(O2)_i in amorphous In–Ga–Zn–O (In:Ga:Zn = 3:1:1), void-adjacent site where it sits as triplet O2 in charge state 0, one O not bonded to any metal, the other bonded to In at 2.61 Å by DD-PBE0 (remark: a learned potential made the glass; not checked against measurements, and a related check on crystals missed; one site in one model) -> (0/2-) CTL below the CBM 0.46 eV, (0/1-) CTL below the CBM 0.73 eV, (1-/2-) CTL below the CBM 0.20 eV